DFT results

LAK on r2SCAN geometries gives 4H-SiC (space group P6₃mc) with 1.56% of the C atoms replaced by N (7.6×10²⁰ cm⁻³) (periodic array of neutral dopants, site beside 4 Si (quasi-cubic), at the undoped r2SCAN lattice, site symmetry 3m, no spin-orbit coupling) (remark: the same calculation in HSE06 missed its lab check; another form is close in energy, and other methods may prefer it; the Fermi level is uncertain) a Fermi energy referenced to the VBM of 3.225 eV.

PBEsol ΔSCF on r2SCAN+rVV10 geometries gives a surface Al atom (bonded to 7 Al, and to O and Mo of the adsorbate; 0.1 Å below the adsorbate-free surface's top heavy atom; one of 2 alike) beside reacted MoO2Cl2 (split into ClMo (on Al), 2 × O (on Al) and Cl (on Al)) on bare Al(111) slab (coverage 0.91 per nm²) (remark: its lab check passed, but had no case like this; other products may be lower) an Al 2p3/2 core-level binding energy (CLBE, Fermi-level reference, aligned to one measured peak) of 72.60 eV and an EB(Al 2p3/2) − EB(substrate Al 2p3/2) of -0.04 eV.

PBEsol at r2SCAN's lattice predicts that the (C_Si + Vac_Si) complex in Si (charge -2, C1 but nearly Cs symmetry, local vibrational mode: the 2nd highest of 2) (remark: the ground state's spin is unsure) has an ω_harm (64-site cell, 1 k-point) of 744 cm^-1.

LAK ΔSCF on r2SCAN geometries predicts that the nearest metal to an H on metal at an O vacancy holding two H (charge 0) in amorphous 1:1:2 indium-gallium-zinc oxide (remark: not checked against measurements; a learned potential made the glass; some sites include a lasting rearrangement of the glass) has an In 3d ⟨ΔEb⟩ over 5 In sites (zero at the mean In binding energy of the film without defects) of 0.27 eV, a lowest In 3d binding energy shift among 5 In sites with respect to the In average in the defect-free film of 0.13 eV, a shift in In 3d core-electron binding energy (ΔCEBE) from the In average of the film without defects, maximum of 5 indium sites of 0.54 eV, a 1σ of the In 3d CLS (N = 5 sites with In as that atom) of 0.17 eV, a Zn 2p ⟨ΔEb⟩ over 4 Zn sites (zero at the mean Zn binding energy of the film without defects) of -0.02 eV and a lowest Zn 2p binding energy shift among 4 Zn sites with respect to the Zn average in the defect-free film of -0.67 eV.

GGA-PBEsol predicts that a coherent epitaxial Ir film on Mo(100) (remark: the same calculation in r2SCAN+rVV10 missed its lab check on wetting) has a wetting energy per atom for monolayer 1 (relative to unstrained bulk metal, negative if wetting is favorable) of -0.47 eV, a formation energy per atom of monolayer 2 relative to the unstrained bulk metal of 0.83 eV, a formation energy per atom of monolayer 3 relative to the unstrained bulk metal of 0.64 eV, a surface energy change Δγ at 1 ML, with the film metal referenced to its bulk of -0.77 J m-2, a mean adatom binding energy in the first ML, gas-phase atom reference (positive = bound) of 8.85 eV and an energy cost per atom of placing the first monolayer in the second layer, with the substrate's top layer above it of 0.77 eV.

r2SCAN+rVV10 predicts that monoclinic (P21/c) ZrO2 with Mg on 3.12% of the cation sites and compensating vacancies on 1.56% of the O sites (clamped to the polar phase's (001) plane at -1% biaxial strain, in its own lowest orientation, one quasi-random Zr31MgO63 cell) (remark: not checked against measurements) has a shortest pseudocubic lattice parameter of 5.008 Å, a pseudocubic lattice parameter bpc, with apc ≤ bpc ≤ cpc of 5.209 Å and a max(apc, bpc, cpc) of 5.330 Å.

HSE gives the (N_O + H_i) complex in low quartz (SiO2) (in its lowest form at each charge) (remark: not checked against measurements) a relaxation volume of the defect with charge 0 of 6.2 Å³, a formation energy sensitivity to equibiaxial tensile strain in the (001) plane for the defect with charge 0, ∂E_form/∂ε of -29 meV/%, a dE_f/dε for uniaxial stress ∥ [100] (ε > 0 in tension, q = 0, min. over orientations) of -24 meV/% and a strain sensitivity of the defect formation energy under [100] uniaxial tensile stress, signed maximum over orientations (q = 0) of -7 meV/%.

HSE06 ΔSCF on r2SCAN geometries predicts that Ga_i in GaAs (charge +1, atom: As with 5 Ga at 2.46 to 2.88 Å, 2.9 Å from the defect) (remark: such values missed their lab check; one k-point can split like atoms by about 0.3 eV) has an As 3d BE shift vs. pristine crystal of 0.29 eV.